When H8TiN2F6 in P-3m1 is calculated with SG4 (remark: doubtful: it includes the strain energy of another functional's geometry), the formation enthalpy is -1.68 eV per atom.